Calculated properties

crystal & symmetry & system & functional & remark & result \\
\hline
amorphous Si$_{3}$N$_{4}$ at surface coverages of 4.3 nm⁻² for NH$_{2}$ and 4.3 nm⁻² for NH & - & band of the antisymmetric Si-N stretch of N bonded to three Si (mixed with the skeletal bend at Si bonded to four N and Si; one mode per cell) at the reacting site after the step N-H* + SiMe3(NMe2) → N-SiMe3* + HNMe2, cell covering 1.2 square nanometres & rev-vdW-DF2 & one small patch, and a learned potential made the glass; the product may have lower forms & average length of the stretching bonds 1.743 Å \\
pentatitanium trisilicide (Ti$_{5}$Si$_{3}$) & P6$_{3}$/mcm & Ti-site Ca, most stable of the symmetry-inequivalent sites, chemical-potential limits from the pure elements or the onset of spontaneous vacancies, other compounds neglected & optB86b-vdW on r²SCAN geometries & not checked against measurements & solution energy of Ca under Ti-rich conditions, relative to bulk Ca 1.81 eV; solution energy of Ca under Si-rich conditions, relative to bulk Ca 0.57 eV \\
Si$_{3}$H$_{8}$* on Si-terminated tetragonal MoSi$_{2}$(112) with Br* preadsorbed at 6.5 nm⁻² & - & 1.24 nm² of surface per periodic cell & RPBE//rev-vdW-DF2 & the same calculation in rev-vdW-DF2 missed its lab check on clean surfaces; the surface itself rearranges; the layer has a lower arrangement that the search missed & adsorption energy (negative values indicate binding) 0.32 eV; adsorption energy relative to that on the clean surface (positive = destabilized) 0.05 eV \\
Rh_i in amorphous In$_{2}$O$_{3}$ & - & defect charge -1, E$_{F}$ at mid-gap, mean over cells (lowest-energy site in each) & HSE06 on r²SCAN geometries & not checked against measurements; a learned potential made the glass; charge or spin leaves the guest in some cells; an electronic state is unsure & solution energy relative to a free rhodium atom -2.27 eV \\
diamond cubic Si & Fd-3m & Te on Si's site next to interstitial O, charge +1, spin 1/2, about Cs symmetry, nucleus: Si with 4 Si at 2.35 to 2.36 Å, 5.75 Å from the atom with the most spin, mean of 2 alike, the higher in isotropic coupling's size of 2 such & HSE06 hybrid DFT & probably depends on the cell's size & net spin within the atom's Voronoi cell 0.006 electrons; spin-up minus spin-down s occupation in the atom's PAW sphere 0.002 electrons; p contribution to the site's PAW-sphere spin magnetisation 0.001 electrons \\
a-In–Ga–Zn–O with cation ratio In:Ga:Zn = 1:3:6 & - & Zn atom (bonded to 4 O at 1.86 to 2.21 Å), pristine structure from quench run 7 & r²SCAN with semicore states & such values missed their lab check; a learned potential made the glass & ⁶⁷Zn NMR quadrupolar coupling parameter C_Q 33.8 MHz \\
HCN/Ir(100) adsorption system & - & - & r²SCAN+rVV10//rev-vdW-DF2 & the same calculation in rev-vdW-DF2 missed its lab check on binding energies & ΔG of adsorption at 200 °C and a pressure of 10 Pa, harmonic adsorbate model -1.25 eV; ΔG of adsorption at 300 °C and a pressure of 10 Pa, harmonic adsorbate model -0.98 eV; ΔG of adsorption at 400 °C and a pressure of 10 Pa, harmonic adsorbate model -0.72 eV \\
O vacancy with 2 N in place of 2 O beside it near the interface of amorphous HfO2 on monolayer WS2 & - & within non-crystalline HfO$_{2}$, 1.1 Å from interface no. 1 & HSE06+D3(BJ) & one site in one model; involves a charge at which two N have bonded as N2 or its anion & total spin magnetization in charge state +2 0.00 Bohr magnetons \\
the product complex of the gas-phase ligand exchange WH3F3 + AlH3 → WH4F2 + AlH2F & - & singlet & ωB97X-D3(BJ) & - & bond order (Mayer) of the additional F···Al bonding interaction between the reactants 0.80; Hirshfeld partial charge summed over the first reactant's atoms -0.26 e \\
the aqueous cleavage of the Sc-O bond of ScCl2(H2O)-OSc(OH)2(H2O) (a cluster model of Sc2O3) by H2O2 (keeping its O-O bond) & - & 3 further explicit waters, etchant at 1 mol/L, an alternative to the lowest path found, a path on which the metal first binds the new group & ωB97M-V/C-PCM//B3LYP-D4 & this method missed its lab check; the metal has fewer neighbors than in many solids, so may react far more easily than its film; the metal may hold too few waters; ωB97M-V's barriers on metals are below measured ones; forms with a further bridge, which can be much lower, were left out & ΔG‡(25 °C, largest rise from reactants or any earlier minimum) 74.2 kJ mol⁻¹ \\
pristine W(110) slab & - & band of the umbrella of CH3 bonded to C (the higher in wavenumber of 2 such; one mode per cell) at the reacting site after the step Ru(dmbd)(CO)3 → Ru(dmbd)(CO)2* + CO* (dmbd = 2,3-dimethylbutadiene), cell covering 1.1 square nanometres & r²SCAN+rVV10 & the product may have lower forms & participation of the named motion in the band 75 % \\
F⁻-mediated splitting of ScF$_{2}$(H$_{2}$O)-OSc(OH)$_{2}$(H$_{2}$O) (Sc$_{2}$O$_{3}$ model cluster) at its Sc–O bond under aqueous conditions & - & extra explicit waters: 3, etchant: 1 M, path: new group binds to the metal first & B3LYP-D4/C-PCM & this method missed its lab check; the metal has fewer neighbors than in many solids, so may react far more easily than its film; the metal may hold too few waters; ωB97M-V's barriers on metals are below measured ones; forms with a further bridge, which can be much lower, were left out & Gibbs free energy rise ΔG (25 °C, between the two barrier-defining points of ωB97M-V) 38.7 kJ mol⁻¹ \\
Si$_{3}$H$_{8}$* → SiH$_{3}$SiHSiH$_{3}$* + H* on O-precovered, Si-terminated tetragonal WSi$_{2}$(112) (12.9 O/nm²) & - & 1.24 nm² of surface per periodic cell & optB88-vdW//rev-vdW-DF2 & the same calculation in rev-vdW-DF2 missed its lab check on clean surfaces' barriers; the surface itself rearranges; may include a further rebuilding of the surface; it binds differently on the clean surface & transition-state destabilisation relative to the clean surface, both energies referenced to the gas (positive = less stable) 0.59 eV \\
polar orthorhombic (Pca21) HfO2 with La on 6.25% of the cation sites and Nb on 6.25% of the cation sites & - & (001) film at 0% biaxial strain, one quasi-random Hf28La2Nb2O64 cell, uniform polarization reversal with the polar and spacer layers swapping roles & DFT (PBEsol) & not checked against measurements & activation barrier for ferroelectric switching 50.2 meV per formula unit; energy offset of the reversed-polarization state from the starting state, without dopant migration -3.0 meV per formula unit; P$_{s}$ = ΔP/2 along the c axis 52.2 μC cm⁻² \\
ScAl & Pm$\bar{3}$m & Al-site Re & r2SCAN meta-GGA & not checked against measurements & dissolution energy of Re with elemental bulk Re and Al as reference states -0.25 eV \\
V_O in amorphous Ga-Sn-Zn-O (Ga:Sn:Zn = 1:2:4 at. ratio) & - & 12 electron-trapping sites sampled, Fermi level at the CBM & r2SCAN meta-GGA & a learned potential made the glass; not checked against measurements & fraction of sites where charge state 0 has the lowest formation energy 50 %; fraction of sites where charge state +2 has the lowest formation energy 50 % \\
wurtzite Al$_{0.86}$Sc$_{0.14}$N(0001) capacitor with N-terminated MoN(0001) electrodes under short-circuit boundary conditions & - & 8 cation layers thick, ordered alloy with zigzag minority-cation chains, NiAs-type MoN strained to match the film, abrupt interfaces, single domain & RPBE on r²SCAN+rVV10 geometries & the same calculation in r2SCAN+rVV10 missed its lab check; an electrode reconstructed; sensitive to spin; includes any change in the interface's bonding & change in electron barrier height on polarisation reversal (pointing away from the electrode minus towards it) -0.68 eV \\
4H-silicon carbide & - & O–Si complex (O$_{i}$–Si$_{C}$), 4H polytype, charge -1, spin 1/2, on the hexagonal site of C, about Cs symmetry, nucleus: C with 4 Si at 1.86 to 1.91 Å, 4.25 Å from the atom with the most spin & HSE06 hybrid DFT & this charge is never the stable one & isotropic HFCC for ¹³C 17.6 MHz; ¹³C anisotropic hyperfine parameter b (A∥ = a + 2b) 1.64 MHz; net spin within the atom's Voronoi cell 0.017 electrons; spin-up minus spin-down s occupation in the atom's PAW sphere 0.003 electrons; p contribution to the site's PAW-sphere spin magnetisation 0.008 electrons \\
(101) surface of α-cristobalite SiO$_{2}$ with 4.9 Q³ silanols/nm² & - & band of the bend of OH bonded to Si (mixed with the Si-O stretch of OH bonded to Si; motion of the slab's own bonds; the 3rd highest in wavenumber of 3 such; 2 modes per cell) at the reacting site before the step Zr-O-H* + HfCl4 → Zr-O-HfCl3* + HCl (earlier: ZrCl4 binds at O-H and loses Cl as HCl, then H2O replaces the grafted group's Cl with OH, releasing HCl (three times)), cell covering 1.6 square nanometres & rev-vdW-DF2 & such values missed their lab check in r2SCAN+rVV10 & intensity-weighted mean harmonic frequency 867 cm⁻¹ \\
YAl$_{3}$N$_{4}$ & Cm & Y-site K, ordered alloy & G0W0 from r²SCAN + r²SCAN relaxation energies & the host's gap may be too narrow; not converged with the cell's size; not checked against measurements & ε(-/2-) − E$_{v}$ 1.83 eV \\
a-In–Ga–Zn–O with cation ratio In:Ga:Zn = 3:1:1 & - & Ga atom (bonded to 4 O; 3.91 Å from the defect) at an O vacancy holding two H (charge 0; as two H on metals; the missing O was bonded to 3 In and 1 Zn; nearest metals In at 2.1 Å, In at 2.1 Å, Zn at 2.3 Å, In at 2.5 Å and Zn at 2.9 Å) & HSE06 on r²SCAN geometries & such values missed their lab check; a learned potential made the glass & ⁷¹Ga NMR quadrupolar coupling parameter C_Q -8.4 MHz \\
zinc-blende indium phosphide & - & Ta hopping between interstitial positions, path: the lowest for long-range travel, charge +4 & r2SCAN meta-GGA & this method missed its lab check & minimum eigenvalue of ΔP$_{ij}$ = P$_{ij}$(saddle) − ⟨P$_{ij}$(ground state)⟩, averaged over orientations, P being the elastic dipole tensor (positive for expansion) 0.9 eV; middle eigenvalue of ΔP = P$_{saddle}$ − ⟨P$_{ground}$ state⟩, with ⟨ ⟩ the average over orientations (positive for lattice expansion) 3.0 eV; largest principal value of the saddle-point elastic dipole tensor relative to the orientationally averaged ground-state dipole tensor (positive for lattice expansion) 3.0 eV \\
wurtzite aluminum nitride & - & Al-site Zr, 1 × 10^20 defects per cm^3, each with charge -1 and 2 unpaired electrons, no phonon scattering by free carriers & r²SCAN + T-matrix and Boltzmann transport & this method missed its lab check on dopants that give free carriers; the defect's scattering is probably a little low; leaves out scattering by the defect's spin or reorientation & mean defect scattering rate of 2 THz phonons 2.6 ns⁻¹; mean defect scattering rate of 3 THz phonons 27 ns⁻¹; mean defect scattering rate of 4 THz phonons 340 ns⁻¹; mean defect scattering rate of 6 THz phonons 250 ns⁻¹; mean defect scattering rate of 8 THz phonons 130 ns⁻¹; mean defect scattering rate of 12 THz phonons 150 ns⁻¹ \\
bulk AlSb (F-43m) in which 3.12% of the aluminum sites are occupied by silicon (impurity density 5.4×10²⁰ cm⁻³) & - & periodically repeated neutral impurity, at the pure host's r2SCAN+rVV10 lattice constants, SOC not included & r2SCAN meta-GGA & not checked against measurements; its carriers are neither clearly free nor bound & theoretical mean energy of the in-gap impurity band above the valence band maximum 1.43 eV; theoretical E$_{min}$ − E$_{VBM}$ for the impurity band in the gap 1.06 eV; theoretical in-gap impurity band maximum above the valence band edge 1.57 eV; occupancy of the in-gap impurity band 49 %; degree of localisation on Si of the impurity band in the gap 18 %; total projected weight of the in-gap impurity states on Si's neighbors 42 % \\